DFT results

sodium cuprate(III) [C2/m], (100) surface plane, d_slab = 11.5 Å by DFT-PBE -> surface energy σ 0.23 J/m²